Simulation summary

Formula & System & Theory & Remark & Result \\
\hline
PH2* dissociation to PH* + H* on the NiSi(111) surface exposing both Ni and Si & - & optB88-vdW//rev-vdW-DF2 & the same calculation in rev-vdW-DF2 missed its lab check; the surface itself rearranges & E_a from the adsorbed reactant 0.35 eV \\
cyclo[C(CH2CH3)(SiCl2)CHCHCHCH]* → EtCp* + SiCl2* on Si-terminated CoSi2(111) & - & RPBE//rev-vdW-DF2 & - & E_a from the adsorbed reactant 0.48 eV \\
SiC_ad → C_ad + Si_ad on the (0001) surface of Ru & - & optB88-vdW//rev-vdW-DF2 & the same calculation in rev-vdW-DF2 missed its lab check & E_a from the adsorbed reactant 0.35 eV \\
SiH3CH3(a) → CH3(a) + SiH3(a), Ti5Si3(0001), Si/Ti termination & - & optB88-vdW//rev-vdW-DF2 & the same calculation in rev-vdW-DF2 missed its lab check; the program warned about an electronic state; it probably has a faster way to split & E_a from the adsorbed reactant 1.12 eV; transition-state energy referenced to the vapor-phase reactant -1.25 eV \\
surface reaction SiHCl2_ads → SiCl2_ads + H_ads on C54-type TiSi2(131) terminated by both Si and Ti atoms (axis convention a < b < c) & - & optB88-vdW//rev-vdW-DF2 & the same calculation in rev-vdW-DF2 missed its lab check; the barrier may be too low, as DFT didn't follow the whole path & E_a from the adsorbed reactant 0.75 eV \\
the reaction star-C4* → CCC* + C* on Al/Sc-terminated Al3Sc(111) & star-C4: three bare carbon atoms around a fourth & rev-vdW-DF2 & this method missed its lab check & E_a from the adsorbed reactant 1.91 eV \\
the reaction SiHF* → SiH* + F* on Rh(211) & - & RPBE//rev-vdW-DF2 & - & E_a from the adsorbed reactant 1.16 eV \\
Al(CH3)2F* dissociation to Al(CH3)2* + F* on the CoAl(110) surface exposing both Al and Co & - & RPBE//rev-vdW-DF2 & - & E_a from the adsorbed reactant 0.55 eV; transition-state energy referenced to the vapor-phase reactant 0.08 eV \\
the reaction Ir(PF3)4* → Ir(PF3)3* + PF3* on Al/Ir-terminated IrAl(110) & - & r²SCAN+rVV10//rev-vdW-DF2 & the same calculation in rev-vdW-DF2 missed its lab check; the saddle is mainly another motion than the bond's breaking & E_a from the adsorbed reactant 0.05 eV \\
CNH* → NH* + C* on Si-terminated tetragonal MoSi2(112) & - & RPBE//rev-vdW-DF2 & the barrier may be too low, as DFT didn't follow the whole path & E_a from the adsorbed reactant 1.01 eV \\
CNH2* → NH2* + C* on Hf/N-terminated HfN(100) & - & optB88-vdW//rev-vdW-DF2 & the same calculation in rev-vdW-DF2 missed its lab check; the program warned about an electronic state & E_a from the adsorbed reactant 0.47 eV \\
splitting of MoO(CH3)F3* into co-products MoOF3* and CH3* on the (110) face of molybdenum & - & optB88-vdW//rev-vdW-DF2 & the same calculation in rev-vdW-DF2 missed its lab check & E_a from the adsorbed reactant 0.33 eV \\
reaction Mo((CH3)3CN)2(N(CH3)2)2(NH3)* → Mo((CH3)3CN)2(HN(CH3)2)(N(CH3)2)(NH2)* on Mo/N-terminated β-Mo2N(001) & - & rev-vdW-DF2 & this method missed its lab check; the program warned about an electronic state; only an estimate, as no saddle converged; further bonds break past the saddle & E_a from the adsorbed reactant 1.14 eV \\
dissociation of adsorbed SiClI into adsorbed SiI and an adsorbed Cl atom on Si-terminated MnP-type RhSi(011) (axes b < a < c) & - & optB88-vdW//rev-vdW-DF2 & the same calculation in rev-vdW-DF2 missed its lab check & E_a from the adsorbed reactant 0.35 eV \\
the reaction CHNH* → CNH* + H* on Al/Rh-terminated RhAl(110) & - & rev-vdW-DF2 & this method missed its lab check & E_a from the adsorbed reactant 1.20 eV \\
reaction Si(CH3)(N(C(CH3)(NCH3))(CH3))* → Me-amd* + SiCH3* on Ni(111) & Me-amd: N,N'-dimethylacetamidinate & rev-vdW-DF2 & this method missed its lab check & E_a from the adsorbed reactant 0.21 eV \\
CH2CCHC* dissociation to CHCCHC* + H* at the (111) surface of iridium & - & optB88-vdW//rev-vdW-DF2 & the same calculation in rev-vdW-DF2 missed its lab check & E_a from the adsorbed reactant 1.10 eV \\
the reaction ring-C6* → chain-C6* on Al-terminated RuAl(100) & chain-C6: a chain of bare carbon atoms, ring-C6: a ring of bare carbon atoms & r²SCAN+rVV10//rev-vdW-DF2 & the same calculation in rev-vdW-DF2 missed its lab check & E_a from the adsorbed reactant 0.60 eV \\
the reaction CH2C(C)OH* → CHC(C)OH* + H* on Cu(111) & - & RPBE//rev-vdW-DF2 & - & E_a from the adsorbed reactant 1.75 eV \\
reaction HCl* → Cl* + H* on Al/Ni-terminated NiAl(110) precovered with 8.5 Cl per nm² & A = 0.94 nm² & optB88-vdW//rev-vdW-DF2 & the same calculation in rev-vdW-DF2 missed its lab check on clean surfaces' barriers; the barrier may be too high, as the path starts above the reactants' lowest state & E_a from the adsorbed reactant 1.11 eV; E_a of the reverse step, with the products adsorbed apart as the reference 0.92 eV; transition-state energy referenced to the vapor-phase reactant 0.92 eV; transition-state energy relative to that on the clean surface, both referenced to the gas phase 1.00 eV \\
IrF6* dissociation to IrF5* + F* on Si-terminated IrSi(011) (cell axes ordered b < a < c) & - & r²SCAN+rVV10//rev-vdW-DF2 & the same calculation in rev-vdW-DF2 missed its lab check; it probably has a faster way to split; the saddle is mainly another motion than the bond's breaking & E_a from the adsorbed reactant 0.21 eV; transition-state energy referenced to the vapor-phase reactant -4.66 eV \\
reaction Pt(CH2)(CH3)(cod)* → Pt(CH3)(cod)* + CH2* on Si-terminated PtSi(011) (axes b < a < c) & cod: 1,5-cyclooctadiene & rev-vdW-DF2 & this method missed its lab check & E_a from the adsorbed reactant 1.01 eV \\
the reaction Al(CH3CH(CH3)O)(C2H5)* → Al(C2H5)* + CH3CH(CH3)O* on Al-terminated γ-TiAl(110) & - & RPBE//rev-vdW-DF2 & - & E_a from the adsorbed reactant 0.64 eV \\
the reaction SiHCl3* → SiCl3* + H* on Ru/Si-terminated CsCl-type RuSi(110) & - & rev-vdW-DF2 & this method missed its lab check; the path may rise further; it probably has a faster way to split; only an estimate, as no saddle converged & E_a from the adsorbed reactant 0.03 eV; transition-state energy referenced to the vapor-phase reactant -0.36 eV \\
the reaction ring-C6* → chain-C6* on Al-terminated Al3Ta(110) & chain-C6: a chain of bare carbon atoms, ring-C6: a ring of bare carbon atoms & rev-vdW-DF2 & this method missed its lab check; the surface itself rearranges & E_a from the adsorbed reactant 0.79 eV \\